First-principles data

r2SCAN+rVV10 run on Na2MgSi (space group P63/mmc), temperature: 300 finished: lattice thermal conductivity along c at 300 K by the Boltzmann equation in r2SCAN = 2.29 W/(m K)
r²SCAN run on BeHgSe2 (space group I-42d), temperature: 300 finished: lattice thermal conductivity along c at 300 K by the Boltzmann equation in r2SCAN = 1.42 W/(m K)
r2SCAN+rVV10 run on CuHfLiRh2Sn2Zr (space group R3m), temperature: 300 finished: lattice thermal conductivity along c at 300 K by the Boltzmann equation in r2SCAN = 2.17 W/(m K)
r²SCAN run on NiAs-type MgSe (space group P63/mmc), temperature: 300 finished: lattice thermal conductivity along c at 300 K by the Boltzmann equation in r2SCAN = 6.11 W/(m K)
r²SCAN run on Al2BeGeN4 (space group Pmn2_1), temperature: 300 finished: lattice thermal conductivity along c at 300 K by the Boltzmann equation in r2SCAN = 77.46 W/(m K)
r²SCAN run on chalcopyrite BeCN2 (space group I-42d), temperature: 300 finished: lattice thermal conductivity along c at 300 K by the Boltzmann equation in r2SCAN = 439.06 W/(m K)
r2SCAN+rVV10 run on NbS4Tc (space group Pm), temperature: 300 finished: lattice thermal conductivity along c at 300 K by the Boltzmann equation in r2SCAN = 9.34 W/(m K)
r²SCAN run on skutterudite CoFe3LaSb12 (space group R-3), temperature: 300 finished: lattice thermal conductivity along c at 300 K by the Boltzmann equation in r2SCAN = 3.88 W/(m K); vs experiment: CoFe3LaSb12 (Im-3): thermal conductivity = 1.6 W/(m K) (300 K)
r²SCAN run on KNbO2 (space group P63/mmc), temperature: 300 finished: lattice thermal conductivity along c at 300 K by the Boltzmann equation in r2SCAN = 10.08 W/(m K)
r²SCAN run on InNbO4 (space group P2/c), temperature: 300 finished: lattice thermal conductivity along c at 300 K by the Boltzmann equation in r2SCAN = 12.22 W/(m K)
r2SCAN+rVV10 run on CdGa2SnP4 (space group I-4), temperature: 300 finished: lattice thermal conductivity along c at 300 K by the Boltzmann equation in r2SCAN = 24.59 W/(m K)
r²SCAN run on MgO10Pd2Zn7 (space group P-4m2), temperature: 300, grain: 20 finished: lattice thermal conductivity along c at 300 K by the Boltzmann equation in r2SCAN = 12.40 W/(m K)
r2SCAN+rVV10 run on Be7Cd2Te10Zn (space group P-4m2), temperature: 300 finished: lattice thermal conductivity along c at 300 K by the Boltzmann equation in r2SCAN = 2.87 W/(m K)
r²SCAN run on GeO5Te (space group C2/c), temperature: 300, grain: 20 finished: lattice thermal conductivity along c at 300 K by the Boltzmann equation in r2SCAN = 16.79 W/(m K)
r²SCAN run on mullite-type Al4Bi2O9, temperature: 300 finished: lattice thermal conductivity along c at 300 K by the Boltzmann equation in r2SCAN = 10.07 W/(m K)
r2SCAN+rVV10 run on Be2CuGaSe4 (space group I-4), temperature: 300 finished: lattice thermal conductivity along c at 300 K by the Boltzmann equation in r2SCAN = 15.61 W/(m K)
r²SCAN run on Be2SSe (space group I-42d), temperature: 300 finished: lattice thermal conductivity along c at 300 K by the Boltzmann equation in r2SCAN = 60.96 W/(m K)
r²SCAN run on AlCNSi (space group P3m1), temperature: 300 finished: lattice thermal conductivity along c at 300 K by the Boltzmann equation in r2SCAN = 227.04 W/(m K)
r²SCAN run on NbO6Ta3 (space group P-1), temperature: 300, grain: 50 finished: lattice thermal conductivity along c at 300 K by the Boltzmann equation in r2SCAN = 13.89 W/(m K), share of the lattice thermal conductivity in r2SCAN at 300 K that is left in grains of 50 nm = 33 %
r²SCAN run on cristobalite-type BO4P (space group I-4), temperature: 300 finished: lattice thermal conductivity along c at 300 K by the Boltzmann equation in r2SCAN = 49.56 W/(m K)
r²SCAN run on wurtzite AlAs (space group P6_3mc), temperature: 300 finished: lattice thermal conductivity along c at 300 K by the Boltzmann equation in r2SCAN = 84.31 W/(m K); vs experiment: AlAs (zincblende, F-43m): thermal conductivity = 0.8 W/(cm K)
r²SCAN run on Al4As2GeSe (space group I-4), temperature: 300 finished: lattice thermal conductivity along c at 300 K by the Boltzmann equation in r2SCAN = 34.87 W/(m K), rise in the lattice thermal conductivity in r2SCAN at 300 K with one isotope of each element = 4.6 %
r²SCAN run on delafossite AgO2Sc (space group R-3m), temperature: 300 finished: lattice thermal conductivity along c at 300 K by the Boltzmann equation in r2SCAN = 28.97 W/(m K), rise in the lattice thermal conductivity in r2SCAN at 300 K with one isotope of each element = 0.6 %
r2SCAN+rVV10 run on CuRbSe4 (space group P2_12_12_1), temperature: 300 finished: lattice thermal conductivity along c at 300 K by the Boltzmann equation in r2SCAN = 0.44 W/(m K)
r²SCAN run on Os4Sb12Th (space group Im-3), temperature: 300 finished: lattice thermal conductivity along c at 300 K by the Boltzmann equation in r2SCAN = 0.87 W/(m K)
r2SCAN+rVV10 run on Sb2Zn (space group P4_12_12), temperature: 300 finished: lattice thermal conductivity along c at 300 K by the Boltzmann equation in r2SCAN = 5.11 W/(m K)
r2SCAN+rVV10 run on In8Si2SnTe19Tl4 (space group C2), temperature: 300 finished: lattice thermal conductivity along c at 300 K by the Boltzmann equation in r2SCAN = 0.23 W/(m K)
r²SCAN run on As4CdRb2Zn4 (space group Cmcm), temperature: 300 finished: lattice thermal conductivity along c at 300 K by the Boltzmann equation in r2SCAN = 1.47 W/(m K)
r2SCAN+rVV10 run on MgSb4Zn3 (space group Pc), temperature: 300 finished: lattice thermal conductivity along c at 300 K by the Boltzmann equation in r2SCAN = 1.72 W/(m K)
r²SCAN run on ScRhO3 (space group R3c), temperature: 300, grain: 2 finished: lattice thermal conductivity along c at 300 K by the Boltzmann equation in r2SCAN = 29.59 W/(m K)
r2SCAN+rVV10 run on CsGaSb3As (space group Pnma), temperature: 300 finished: lattice thermal conductivity along c at 300 K by the Boltzmann equation in r2SCAN = 0.89 W/(m K)
r²SCAN run on Be4HgSe3Te (space group R3m), temperature: 300 finished: lattice thermal conductivity along c at 300 K by the Boltzmann equation in r2SCAN = 3.51 W/(m K)